{"compound": "PdBr4", "space_group": "I41md", "method": "HSE03", "computed energy gap [eV]": 0.00}